Crystal & Space group & System & Method & Result & measured \\
\hline
MoSSe & - & freestanding sheet & PBEsol & lattice constant a 3.203 Å; mean NN distance 2.435 Å; separation of the outermost nuclei along the surface normal 3.224 Å & - \\
Hf₂ZrSi₃N₈ & #1 & -1% biaxial strain in the (010) plane & PBEsol & lattice constant a 5.665 Å; cell length b 5.748 Å; c 5.693 Å; mass density 6.716 g/cm^3; mean NN distance 1.803 Å; minimum first-shell distance around Zr 1.978 Å & - \\
FeNiB₂ & #31 & - & PBE & lattice constant a 3.073 Å; cell length b 5.200 Å; c 3.964 Å; mass density 7.140 g/cm^3; mean NN distance 1.967 Å; minimum first-shell distance around B 1.845 Å & - \\
CuGeO₂ & #36 & -3% biaxial strain in the (001) plane & PBE & lattice constant a 3.841 Å; cell length b 5.216 Å; c 9.387 Å; mass density 5.940 g/cm^3; mean NN distance 1.933 Å; minimum first-shell distance around Cu 1.962 Å & - \\
Ti₄HfCN₄ & #160 & -2.25% biaxial strain in the (0001) plane & PBEsol & lattice constant a 2.969 Å; c 37.64 Å; mass density 7.592 g/cm^3; mean NN distance 2.113 Å; minimum first-shell distance around Hf 2.181 Å; maximum distance from Hf to its first-shell neighbors 2.188 Å & - \\
Na2NiVF7 & Imma & - & PBE+U & lattice constant a 7.337 Å; cell length b 10.44 Å; c 7.565 Å & - \\
Hf3ZrO8 & P-42m & +0.5% biaxial strain in the (001) plane & PBEsol & lattice constant a 5.061 Å; c 5.131 Å; mass density 9.534 g/cm^3; mean NN distance 2.061 Å; maximum distance from O to its first-shell neighbors 2.089 Å; perpendicular strain ε⊥ along the (001) normal -0.212 % & - \\
In₂PAs & #156 & - & PBEsol & lattice constant a 4.221 Å; c 6.938 Å; mass density 5.204 g/cm^3; mean NN distance 2.572 Å; shortest distance between indium and a neighbouring atom 2.555 Å & - \\
alpha-quartz GeO2 & P3121 & -0.75% uniaxial strain along [11-20] & PBE & lattice constant a 5.088 Å; c 5.776 Å; mass density 4.044 g/cm^3; mean NN distance 1.767 Å; minimum first-shell distance around O 1.766 Å; maximum distance from O to its first-shell neighbors 1.772 Å & unstrained GeO2 (hexagonal, α-quartz type, P3121): density 4.228 g/cm³; unstrained GeO2 (α, quartz type (C8), P3121): a = 4.99, c = 5.65 Å \\
InAlO₃ & #161 & +4.5% biaxial strain in the (11-20) plane & PBEsol & lattice constant a 5.291 Å; c 13.98 Å; mass density 5.806 g/cm^3; mean NN distance 1.951 Å; minimum first-shell distance around O 1.884 Å; maximum distance from O to its first-shell neighbors 2.317 Å & - \\
WMoS2Te2 & P-6m2 & - & rVV10 & lattice constant a 3.399 Å; c 13.33 Å; mass density 7.462 g/cm^3; mean NN distance 2.612 Å; minimum first-shell distance around W 2.743 Å; maximum distance from W to its first-shell neighbors 2.743 Å & - \\
ScAlN2 & P3m1 & - & PBE & lattice constant a 3.341 Å; c 5.198 Å; mass density 3.304 g/cm^3; mean NN distance 1.953 Å; minimum first-shell distance around Al 1.894 Å; maximum distance from Al to its first-shell neighbors 1.993 Å & - \\
Zn₂SSe & #156 & +2% biaxial strain in the (0001) plane & PBEsol & lattice constant a 3.956 Å; c 25.12 Å; mass density 4.716 g/cm^3; mean NN distance 2.372 Å; minimum first-shell distance around S 2.320 Å; maximum distance from S to its first-shell neighbors 2.386 Å & - \\
Pt₃Pb₂TeS & #160 & -1.5% uniaxial strain along [0001] & PBE & lattice constant a 6.364 Å; c 14.30 Å; mass density 11.52 g/cm^3; mean NN distance 2.551 Å; minimum first-shell distance around S 2.326 Å; maximum distance from S to its first-shell neighbors 2.326 Å & - \\
wurtzite cadmium(II) sulfide & #186 & - & PBE & lattice constant a 4.200 Å; c 6.836 Å; mass density 4.594 g/cm^3; mean NN distance 2.568 Å; minimum first-shell distance around Cd 2.568 Å; maximum distance from Cd to its first-shell neighbors 2.574 Å & a = 4.14, c = 6.71 Å (wurtzite, 300 K), density 4.82 g/cm³ (greenockite, hexagonal) \\
HfZrTiN₃ & #156 & - & r2SCAN & lattice constant a 3.158 Å; c 7.692 Å; mass density 8.989 g/cm^3; mean NN distance 2.204 Å & - \\
Na₂LiScF₆ & #225 & - & PBEsol & lattice constant a 7.908 Å; mass density 2.845 g/cm^3; mean NN distance 2.133 Å & - \\
defect chalcopyrite mercury selenogallate & - & - & r2SCAN & lattice constant a 5.811 Å; c 10.85 Å; mass density 5.947 g/cm^3; mean NN distance 2.460 Å; minimum first-shell distance around Ga 2.423 Å; maximum distance from Ga to its first-shell neighbors 2.427 Å & a = 5.715, c = 10.78 Å (defect chalcopyrite, 298 K), density 6.18 g/cm³ (defect chalcopyrite) \\
Mg3ZnO4 & Cmmm & - & PBE & lattice constant a 6.036 Å; cell length b 8.542 Å; c 3.023 Å; mass density 4.310 g/cm^3; mean NN distance 2.123 Å; shortest distance between zinc and a neighbouring atom 2.159 Å & - \\
In₃GaTeSe₃ & #8 & - & PBE+D3(BJ) & lattice constant a 16.88 Å; cell length b 4.028 Å; c 6.992 Å; mass density 5.499 g/cm^3; mean NN distance 2.623 Å; angle between the a and c axes of the conventional cell 98.47 degrees & - \\
GaAlO₃ & #8 & -0.5% biaxial strain in the (001) plane & PBE & lattice constant a 12.12 Å; cell length b 2.996 Å; c 5.808 Å; mass density 4.691 g/cm^3; mean NN distance 1.840 Å; minimum first-shell distance around O 1.790 Å & - \\
ZrTiCu₂ & #38 & +1.6% biaxial strain in the (100) plane & PBEsol & lattice constant a 3.968 Å; cell length b 3.071 Å; c 10.37 Å; mass density 6.995 g/cm^3; mean NN distance 2.559 Å; minimum first-shell distance around Zr 2.699 Å & - \\
Sc₂InAlN₄ & #8 & at 10 GPa & PBE & lattice constant a 10.34 Å; cell length b 3.113 Å; c 5.364 Å; mass density 5.614 g/cm^3; mean NN distance 2.139 Å; minimum first-shell distance around N 2.080 Å & - \\
WMo₃Te₈ & #25 & - & rev-vdW-DF2 & lattice constant a 3.544 Å; cell length b 14.16 Å; c 6.139 Å; mass density 8.041 g/cm^3; mean NN distance 2.734 Å; minimum first-shell distance around Te 2.733 Å & - \\
InGaAlN3 & Cmc21 & +1.5% biaxial strain in the (010) plane & PBEsol & lattice constant a 3.306 Å; cell length b 16.89 Å; c 5.387 Å; mass density 5.599 g/cm^3; mean NN distance 1.947 Å; minimum first-shell distance around In 2.122 Å & - \\
RuCoSi₄ & #166 & at 1.5 GPa & r2SCAN & lattice constant a 3.706 Å; c 20.51 Å; mass density 5.560 g/cm^3; mean NN distance 2.298 Å; minimum first-shell distance around Ru 2.441 Å; maximum distance from Ru to its first-shell neighbors 2.551 Å & - \\
ZrTiMn₄ & #164 & - & PBE & lattice constant a 4.825 Å; c 8.040 Å & - \\
ZnHgSSe & #160 & -1% uniaxial strain along [11-20] & PBEsol & lattice constant a 4.076 Å; c 20.00 Å; mass density 6.577 g/cm^3; mean NN distance 2.402 Å; minimum first-shell distance around Zn 2.305 Å; maximum distance from Zn to its first-shell neighbors 2.473 Å & - \\
Ba2ScTaO6 & P4/mmm & -3.6% biaxial strain in the (001) plane & PBE & lattice constant a 3.982 Å; c 8.614 Å; mass density 7.252 g/cm^3; mean NN distance 2.153 Å; minimum first-shell distance around Sc 1.991 Å; maximum distance from Sc to its first-shell neighbors 2.314 Å & - \\
Sn₂CO₂ & #119 & at 6 GPa & PBEsol & lattice constant a 3.441 Å; c 11.37 Å; mass density 6.944 g/cm^3; mean NN distance 2.019 Å; minimum first-shell distance around O 1.993 Å; maximum distance from O to its first-shell neighbors 1.993 Å & - \\
ZrTaW₂Si₈ & #21 & -1% uniaxial strain along [100] & PBEsol & lattice constant a 8.327 Å; cell length b 8.645 Å; c 4.741 Å; mass density 8.414 g/cm^3; mean NN distance 2.534 Å; minimum first-shell distance around Ta 2.566 Å & - \\
SiGe & #160 & - & r2SCAN & lattice constant a 3.924 Å; c 67.25 Å; mass density 3.916 g/cm^3; mean NN distance 2.390 Å & - \\